compound & symmetry & system & method & remark & result \\
\hline
the aqueous cleavage of the Si-H bond of Si(SiH3)F2-H (a cluster model of silicon) by OH⁻ & - & 3 further explicit waters, etchant at 1 mol/L, associative path & r2SCAN-D4/SMD//B3LYP-D4 & this method missed its lab check & Gibbs energy barrier at 25 °C (largest rise from the reactants or any minimum reached first) 50.2 kJ/mol; log10 of the Eyring rate per bond in s⁻¹ (25 °C, 1 mol/L of etchant) 4.0 \\
Si & Fd-3m & Ga on Si's site at the extrinsic stacking fault on (111), charge 0, with its carrier, as in a heavily doped crystal & r2SCAN (VASP) & - & Bader charge of Ga (on the site nearest the fault plane) 0.1 e; shortest Ga-Si distance (on the site nearest the fault plane) 2.368 Å; displacement of Ga off its site (on the site nearest the fault plane) 0.01 Å; Bader charge of Ga (far from the fault) 0.1 e; shortest Ga-Si distance (far from the fault) 2.375 Å; displacement of Ga off its site (far from the fault) 0.01 Å \\